DFT results

r2SCAN run on Hf2TiCoV4Ge4 in Amm2 (remark: doubtful: the cell and its end members may not have kept one structure) finished: energy of mixing from HfTiV2Ge2 and HfCoV2Ge2 in the I4mm structure = 20.95 meV/atom